DFT results

Task: estimate the HSE06 result for interstitial Ru in InAl7N8 in Cm (an ordered alloy) (remark: a lower state may be missing; less sure for a partly filled d or f shell; a charge may not be stable; the host's gap may be too narrow; not converged with the cell's size; this method missed its lab check).
Answer: transition level above valence band (-1/-2) 4.46 eV and transition level below conduction band (-1/-2) 0.09 eV

Q: What does PBE0-D3(BJ)//ωB97X-D3(BJ) give for the gas-phase EI fragmentation pathway SOCl$_2$ + e⁻ → SCl$_2$ + O⁺ + 2e⁻ (remark: not checked against measurements)?
A: The thermochemical threshold energy at 0 K is 18.22 eV.

Q: What does HSE06 (partly with r2SCAN force constants) + T-matrix give for interstitial O in zinc-blende GeSi in F$\bar{4}$3m, No. 216 (ordered model, neutral) (remark: not checked against measurements; from a small supercell, whose images affect the defect strongly; the real, disordered material conducts heat much less well; rough, as an atom is too loosely held to be harmonic)?
A: The resonant phonon-scattering frequency is 0.98 THz.

Q: What does RPBE give for the Σ83 [1$\bar{1}$0]/(119) STGB of an fcc silver bicrystal (remark: the same calculation in r2SCAN missed its lab check; a lower structure may exist; may depend on the cell's size)?
A: The grain boundary energy is 0.336 J/m².

Task: estimate the rev-vdW-DF2 with HSE06 band edges result for O at the Sb position in B3 AlSb (with the pure elements as reservoirs) (remark: not checked against measurements).
Answer: formation energy with Fermi level in mid gap -2.19 eV and most stable charge with Fermi level in mid gap -1 e

Q: What does HSE06//r2SCAN+rVV10 give for the removal of one surface atom as SiCl(g) on H-terminated Si(111) (one H per top Si atom) with 7.8 H per nm² replaced by Cl (1.15 nm² cell) (remark: not checked against measurements; an upper bound)?
A: The removal energy (at the easiest site found, with any ligands taken from the surface) is 6.06 eV.

Q: What does PBEsol give for anatase TiO2 with 1 La for Ti and 1 Ta for Ti in 16 formula units (lowest arrangement found, stress-free, space group C2, the ideal anatase cell's axes a ≤ b, single domain at 0 K and fixed strain) (remark: the same calculation in r2SCAN+rVV10 missed its lab check; the cell is polar, so this may be a frozen ferroelectric's response)?
A: The lowest principal static permittivity is 23.0, the middle principal static permittivity is 42.9 and the highest principal static permittivity is 44.6.

Task: estimate the r2SCAN+rVV10 result for the reaction O(surface) + H2S(g) → S(surface) + H2O(g) on initially clean monoclinic HfO$_2$($\bar{1}$11) with 6.9 O atoms per nm² replaced by S (1.31 nm² cell) (remark: not checked against measurements; a rebuilt layer, which a real surface needn't reach).
Answer: mean reaction energy (from zero up to this coverage) 0.29 eV and mean reaction energy (from 5.3 per nm² up to this coverage) 0.83 eV

Task: estimate the r2SCAN on r2SCAN+rVV10 geometries result for a Cl atom (in Cl3Hf; bonded to Hf; one of 3 alike) of the adsorbed product of the step O-H* + HfCl4 → O-HfCl3* + HCl on dried amorphous SiO2, with strained, exposed Si and 1.4 free OH per nm² (coverage 0.69 per nm²) (remark: one small patch, and a learned potential made the glass; the surface is metastable, as it has a lower form; the product may have lower forms).
Answer: Bader charge of Cl (ground state) -0.60 e, Bader charge of Cl (with the core hole, counting its charge) 0.13 e, adsorbate's gain of Bader electrons with the core hole (which overstates the charge transfer) 0.12 and range of the initial-state Cl 2p3/2 shifts over the like atoms (highest less lowest) 0.10 eV

Task: estimate the transition-state theory on r2SCAN+rVV10 result for the reaction Ru(tmm)(CO)3 → Ru(tmm)(CO)2* + CO* (Ru(tmm)(CO)3 = tricarbonyl(trimethylenemethane)ruthenium) at a full inhibitor layer of C6H6 (bound by C6H6 → C6H6*; 2.5 per nm²) on clean Ru(0001) (1.57 nm² cell, gas at 10 Pa) (remark: not checked against measurements; from a constrained structure, not a true saddle; includes a rearrangement of the surface; the inhibitors move aside, over an unknown barrier; the top may be a constrained point on the way into the layer; with estimated vibrations).
Answer: log10 of the prefactor of the reaction from the adsorbed state in s⁻¹ (250 °C) 12.8 and log10 of the rate constant of the reaction from the adsorbed state in s⁻¹ (250 °C) -2.2

Task: estimate the RPBE//r2SCAN+rVV10 result for the reaction HfCp(OMe)3 → Hf(OMe)3* + C5H5* (HfCp(OMe)3 = (cyclopentadienyl)trimethoxohafnium) on clean Cu(111) (0.88 nm² cell) (remark: r2SCAN+rVV10 missed its lab check on barriers; crowded by its periodic images).
Answer: activation barrier (from the adsorbed state) 1.12 eV and transition-state energy (relative to the separated reactants) 2.40 eV

Task: estimate the harmonic transition-state theory on optB88-vdW//rev-vdW-DF2 result for the reaction HCl* → Cl* + H* on Si-terminated tetragonal MoSi2(112) precovered with 8.1 Cl per nm² (1.24 nm² cell) (remark: the same calculation in rev-vdW-DF2 missed its lab check on clean surfaces' barriers; the layer has a lower arrangement that the search missed; the surface itself rearranges; counts from the reactant's rearranged layer; the top may be too high, as its layer is in a higher form than the reactant's; may include a further rebuilding of the surface).
Answer: log10 of the reaction probability per collision from the gas (300 °C, if the layer doesn't block it) -8.9

Task: estimate the LAK on r2SCAN geometries result for an O atom (neighbours Ga at 1.88 Å (which has 4 O), Ga at 2.03 Å (5 O), In at 2.12 Å (5 O); 2.09 Å from the defect) at an O vacancy (charge +2; the missing O was bonded to 1 In, 1 Ga and 2 Zn; nearest metals Ga at 1.9 Å, In at 2.1 Å, Zn at 2.5 Å, Zn at 2.5 Å and In at 3.7 Å) in amorphous InGaZnO4 (cooled at 3 K/ps) (remark: such values missed their lab check; a learned potential made the glass).
Answer: quadrupole coupling C_Q of ¹⁷O 4.24 MHz and field-gradient asymmetry η 0.81

Q: What does ωB97M-V/SMD//B3LYP-D4 give for the aqueous cleavage of the Ge-O bond of Ge(OH)3-OSiH3 (a cluster model of SiGe's oxide) by HF2⁻ with NH4⁺ (3 further explicit waters, etchant at 1 mol/L, its parts already together, associative path) (remark: this method missed its lab check; the vibrations don't confirm a saddle)?
A: The Gibbs energy barrier at 25 °C (largest rise from the reactants or any minimum reached first) is 28.6 kJ/mol and the log10 of the Eyring rate per bond in s⁻¹ (25 °C, 1 mol/L of preassociated etchant) is 7.8.

Q: What does ωB97M-V//ωB97X-D3(BJ) give for gaseous InH(OH2) (name: aquahydridoindium)?
A: The In 5p share of the extra electron's orbital in the fragmented anion is 98 % and the root-mean-square radius of the extra electron's orbital in the fragmented anion is 2.7 Å.

Task: estimate the r2SCAN+rVV10 result for a ferroelectric Pca2_1 Hf$_{0.5}$Zr$_{0.5}$O$_2$(001) film sandwiched between Mo(110) electrodes under short-circuit conditions (8 cation planes thick, ordered alloy, bcc Mo strained to fit the film, single domain, polarization counted from cubic fluorite, with Si in place of all the outermost cations at its top interface, polarized away from the top interface) (remark: not checked against measurements).
Answer: out-of-plane electric field in the film (negative if it opposes the polarization) -0.1 MV/cm

Task: estimate the r2SCAN+rVV10 result for an m-ZrO$_2$ (100) slab in vacuum (P21/c, 6 cation layers) (with 2 HCl taken up on each face per 28 Å² cell) (remark: not checked against measurements).
Answer: surface stress along the cell's 5.23 Å edge (positive if tensile) -2.57 N/m, surface stress perpendicular to the cell's 5.23 Å edge (positive if tensile) 0.84 N/m and magnitude of the shear surface stress along the cell's 5.23 Å edge 0.00 N/m

Q: What does r²SCAN give for a Zn atom (bonded to 4 O at 1.97 to 2.10 Å) in amorphous oxide with a metal composition of In:Ga:Zn = 1:1:4 (defect-free, quenched sample 2) (remark: such values missed their lab check; a learned potential made the glass)?
A: The quadrupole coupling C_Q of ⁶⁷Zn is 20.0 MHz and the field-gradient asymmetry η is 0.45.

Task: estimate the PBE0-D3(BJ)//ωB97X-D3(BJ) result for the gas-phase addition MoO2(acac)2 + NH3 → MoO(acac)2(NH2)(OH) (acac: acetylacetonate) (remark: not checked against measurements).
Answer: activation enthalpy at 298 K (from separated reactants, singlet path) 127.1 kJ/mol

Task: estimate the HSE06 on r2SCAN+rVV10 geometries result for a (001)-oriented TiO$_2$/SnO$_2$ superlattice in the rutile structure (5 and 1 cation planes in turn, stress-free) (remark: not checked against measurements; the rutile cell can't hold a distortion that may lower it).
Answer: energy relative to 0.833 rutile TiO2 + 0.167 rutile SnO2 46.9 meV per formula unit

Q: What does rev-vdW-DF2 give for Al_B defect in a freestanding h-BN monolayer (remark: the conduction band edge is a weakly bound state; such values missed their lab check)?
A: The transition level below conduction band (0/-1) is 0.55 eV.

Task: estimate the r2SCAN+rVV10 result for Au/β-Si$_3$N$_4$(0001) (single adatom, clean surface) (remark: this method missed its lab check on metal adatoms; the surface is metastable, as it has a lower form).
Answer: adsorption energy from the free atom (negative if bound) -2.783 eV

Task: estimate the harmonic transition-state theory on r2SCAN+rVV10//rev-vdW-DF2 result for the reaction AlH2(N(CH3)3)* → AlH2* + N(CH3)3* on Al/Ni-terminated NiAl(110) (remark: the same calculation in rev-vdW-DF2 missed its lab check on barriers).
Answer: log10 of the forward rate constant in s⁻¹ (200 °C) 5.5, log10 of the forward rate constant in s⁻¹ (300 °C) 6.9, log10 of the forward rate constant in s⁻¹ (400 °C) 7.9 and log10 of the backward rate constant in s⁻¹ (300 °C, per site at unit coverages) 8.0

Q: What does optB86b-vdW give for a parallel bilayer heterostructure with the top ZrSe$_2$ layer translated over the bottom GaSe layer from AbbA BcA to AbbA CaB stacking (sites lettered from the bottom, anions in capitals, strained to a common lattice) (remark: not checked against measurements; sensitive to the choice of valence shells)?
A: The interlayer binding energy (in AbbA BcA stacking) is 20.83 meV/Å², the sliding barrier (out of AbbA BcA stacking) is 22.82 meV per unit cell, the sliding barrier per area (out of AbbA BcA stacking) is 1.855 meV/Å², the sliding barrier (out of AbbA CaB stacking) is 7.04 meV per unit cell and the peak interlayer shear stress (out of AbbA BcA stacking) is 365 MPa.

Task: estimate the r2SCAN+rVV10 with HSE06 band edges result for Cl at the Sb position in InSb-I (with the pure elements as reservoirs) (remark: an unsure finite-size correction; not checked against measurements).
Answer: formation energy with Fermi level in mid gap -0.54 eV and most stable charge with Fermi level in mid gap 2 e

Q: What does r²SCAN give for Rh at the Sc position in L12 Al$_3$Sc in Pm$\bar{3}$m, No. 221 (remark: not checked against measurements)?
A: The relaxation volume is -4.1 Å³, the slope of the formation energy with tensile biaxial strain in the (001) plane (minimum over orientations) is 15 meV/%, the slope of the formation energy with tensile biaxial strain in the (001) plane (maximum over orientations) is 85 meV/%, the slope of the formation energy with tensile strain under uniaxial stress along [100] (minimum over orientations) is -22 meV/% and the slope of the formation energy with tensile strain under uniaxial stress along [100] (maximum over orientations) is 35 meV/%.

Q: What does scalar-relativistic r2SCAN give for an isolated neutral Mn–Kr atom pair (lowest electronic state found, positive if the Kr end is positive)?
A: The dipole moment (0.25 Å apart) is 0.07 D, the dipole moment (0.3 Å apart) is 1.22 D, the dipole moment (0.35 Å apart) is 0.55 D, the dipole moment (0.4 Å apart) is 2.56 D, the dipole moment (0.45 Å apart) is 3.39 D and the dipole moment (0.5 Å apart) is 2.04 D.

Q: What does transition-state theory on HSE06-D3(BJ)//r2SCAN+rVV10 with a ωB97M-V cluster correction give for the etch step (*Ge)3GeBr + HBr(g) → (*Ge)2GeBr2 + *GeH (HBr breaking the Ge-Ge back bond) on Ge(111) surface with each topmost Ge atom bonded to one Br atom (1.25 nm² cell) (remark: r2SCAN+rVV10 missed its lab check on barriers)?
A: The log10 of the rate of crossing the barrier in s⁻¹ (from the gas at 1 Torr, per free site, 25 °C) is -55.4, the log10 of the rate of crossing the barrier in s⁻¹ (from the gas at 1 Torr, per free site, 250 °C) is -30.5, the log10 of the rate of crossing the barrier in s⁻¹ (from the gas at 1 Torr, per free site, 600 °C) is -17.2, the log10 of the rate constant of crossing the barrier in s⁻¹ (from the adsorbed state, 25 °C) is -49.4 and the log10 of the rate constant of crossing the barrier in s⁻¹ (from the adsorbed state, 250 °C) is -23.5.

Task: estimate the B2GP-PLYP-D3(BJ)//ωB97X-D3(BJ) result for the Rh(CO)⁺ + NO⁻ channel in the electron-impact ion-pair dissociation of gas-phase Rh(CO)(NO) (remark: not checked against measurements).
Answer: thermochemical threshold energy at 0 K 10.70 eV

Q: What does r2SCAN+rVV10 give for the reaction Si-F + HF → Si-F + HF of one molecule with one Si-F bond in fluorinated silica glass (SiOF) at 7 at.% F (simulated as Si$_{36}$F$_8$O$_{68}$) (at one 1.58 Å bond picked as typical, with the attacked Si bonded to F at 1.58, O at 1.60, O at 1.60 and O at 1.61 Å, and the leaving F to 1 Si, in the product) (remark: the glass is a bond-switching model)?
A: The Bader charge of the attacked Si is 3.28 e and the Bader charge of the molecule's F is -0.85 e.

Task: estimate the PBEsol result for a single Rh adatom at a close-packed step of W(110) (remark: the same calculation in r2SCAN+rVV10 missed its lab check on barriers).
Answer: hopping barrier on the upper terrace 0.825 eV, hopping barrier along the step's foot 0.548 eV, barrier for descending the step by a hop, from its upper edge 1.235 eV, Ehrlich-Schwoebel barrier by a hop (descent saddle less terrace saddle) 0.663 eV, barrier for descending the step by exchange, from its upper edge 1.562 eV and Ehrlich-Schwoebel barrier by exchange (descent saddle less terrace saddle) 0.990 eV

Q: What does r²SCAN give for C in Fd-3m (in hydrostatic tension)?
A: The strain energy (at 12% mean linear strain) is 747.8 meV/atom, the strain energy (at 14% mean linear strain) is 966.9 meV/atom, the strain energy (at 16% mean linear strain) is 1199.7 meV/atom, the strain energy (at 18% mean linear strain) is 1442.7 meV/atom, the strain energy (at 20% mean linear strain) is 1692.5 meV/atom and the strain energy (at 22% mean linear strain) is 1946.0 meV/atom.